BEEF-vdW run on KFrI₂ (space group R3̄m), -3% biaxial strain in the (0001) plane finished: strain energy Es = 4.172 meV/atom, average in-plane normal stress (+ tensile, − compressive) = -0.396 GPa